HSE06 on r2SCAN geometries (VASP) run on SiC [P6_3mc], substitutional S on the C site at the (4,1) stacking fault on the (0001) plane, 4H stacking, Zhdanov indices ordered towards the Si face, total charge 0 e (remark: not checked against measurements; the charge may not stay on the guest; a lower structure may be missing) finished: segregation energy (on the site nearest the fault plane, negative if bound, from the bulk's hexagonal site) = -0.579 eV, segregation energy (on the lowest site near the fault, negative if bound, from the bulk's hexagonal site) = -0.592 eV
RPBE on r2SCAN geometries run on Cu [Fm-3m], Ni on Cu's site at the top of the slip by 1/6[11-2] on (111) (remark: not checked against measurements) finished: segregation energy (on the site nearest the fault plane, negative if bound) = 0.028 eV, segregation energy (on the lowest site near the fault, negative if bound) = -0.003 eV